With DFT (LDA), we obtain for zinc-blende CdTe in F-43m (at 4 GPa) a reciprocal of the direction-averaged inverse hole effective mass of 0.153 m_0. Experimentally, CdTe (zincblende, F-43m) at ambient pressure has a hole mass of 0.63 m_e (300 K).

Calculations on GaAl2As2Sb in I-4m2, #119 with PBE0@PBE yield a computed band-gap energy of 2.3 eV.

With DFT (LDA), we obtain for HfAu2Al in Fm-3m a cell volume per atom of 17 Å3/atom.

With DFT-PBEsol, we obtain for B11 TiAg (+3% biaxial strain in the (001) plane, other dimensions held) a (ρλ)_c of 27.41 10⁻¹⁶ Ω m² and a mean in-plane stress σ_∥ (positive = tensile) of 6.834 GPa.